Simulation summary

formula; symmetry; theory; Re(ε) at 633 nm; imaginary permittivity ε″ at 633 nm
Pt7Ge2Sb; I4/mmm; DFT-r2SCAN; -6.9; 23
AuNi3N; Pmmm; DFT-r2SCAN; -5.7; 19
Ir3TaTi2; Pmma; DFT-r2SCAN; 6.0; 28
Ti5MoFe4; P4/mmm; DFT-r2SCAN; 12; 37
CrMoTa4; P4/mmm; DFT-r2SCAN; 2.5; 24
Pd7Ca3Si4; C2/m; DFT-r2SCAN; -4.2; 16
Ag2Se; Fm-3m; DFT-r2SCAN; 4.7; 7.3
Ga4Cu3NiY2; P-4m2; DFT-r2SCAN; -8.4; 10